* tetragonal Mo2N (001)/rock-salt NiO (100) junction: r2SCAN+rVV10 (remark: this method failed a lab check: work of separation) work of separation (WoS) 3.09 J m-2
* Os (0001) on Mo2C (111) (ζ-Fe2N type): r2SCAN+rVV10 interfacial cleavage energy 4.20 J m-2, work of adhesion (capped at twice the metal surface energy) 4.20 J m-2, Young's contact angle 81.2 °, metal–substrate distance 1.76 Å
* orthorhombic PtSi (011)/rhombohedral RbLaS2 (10-14) junction: r2SCAN+rVV10 (remark: this method failed a lab check: work of separation) work of separation (WoS) 0.912 J m-2
* rhombohedral TlSbTe2 (0001)/M-GdNbO4 (22-1) junction: r2SCAN+rVV10 work of separation (WoS) 0.375 J m-2, d_min (film–substrate) 2.59 Å, interfacial dipole shift -0.421 eV
* cubic Xe (110)/monoclinic YTaO4 (11-1) junction, lattice match 3: r2SCAN+rVV10 work of separation (WoS) 0.138 J m-2, d_min (film–substrate) 3.45 Å, interfacial dipole shift -0.123 eV
* cubic TiW (111) [bcc (111)]/MAX-phase Zr2InN (0001) junction: r2SCAN+rVV10 work of separation (WoS) 4.22 J m-2, d_min (film–substrate) 2.62 Å, Φ(TiW) − Φ(Zr2InN) -0.273 eV
* P-6m2 WN(10-12) on P-6m2 WC(10-10), fit 2: r2SCAN+rVV10 work of separation (WoS) 7.32 J m-2, d_min (film–substrate) 1.92 Å, Φ(WN) − Φ(WC) -1.10 eV
* rhombohedral In5Cl9 (01-12)/SnSe (100) [Pnma] junction: r2SCAN+rVV10 work of separation (WoS) 0.186 J m-2, d_min (film–substrate) 3.36 Å, interfacial dipole shift 0.270 eV
* W(110) on Ta-ended TaN(10−11) (tungsten carbide structure): r2SCAN+rVV10 interfacial cleavage energy 5.33 J m-2, work of adhesion (capped at twice the metal surface energy) 5.33 J m-2, Young's contact angle 68.7 °, metal–substrate distance 2.24 Å
* P21/m Ta2Se3(10-1) on P213 RuGe(110): r2SCAN+rVV10 (remark: this method failed a lab check: work of separation) work of separation (WoS) 0.763 J m-2
* cubic CdSe (110)/cubic ZnGa2O4 (110) junction: r2SCAN+rVV10 work of separation (WoS) 0.934 J m-2, d_min (film–substrate) 2.29 Å, interfacial dipole shift -0.274 eV
* F-43m ZnSe(111)A on Pnma Ca2Si(001): r2SCAN+rVV10 work of separation (WoS) 1.29 J m-2, d_min (film–substrate) 2.37 Å, interfacial dipole shift 1.35 eV
* orthorhombic Ca2Ge (011)/orthorhombic Ca2Si (011) junction, lattice match 3: r2SCAN+rVV10 work of separation (WoS) 1.83 J m-2, d_min (film–substrate) 2.96 Å, interfacial dipole shift 0.0240 eV
* hexagonal GaN (11-20)/rhombohedral Al6Ge5 (10-11) junction: r2SCAN+rVV10 work of separation (WoS) 1.98 J m-2, d_min (film–substrate) 1.85 Å, interfacial dipole shift 0.0712 eV
* B2 NdHg (100)/stannite-type Cu2CdGeTe4 (001) junction: r2SCAN+rVV10 (remark: this method failed a lab check: work of separation) work of separation (WoS) 2.34 J m-2
* P6/mmm TaB2(0001) on P63/mmc MoTe2(0001): r2SCAN+rVV10 (remark: this method failed a lab check: work of separation) work of separation (WoS) 1.55 J m-2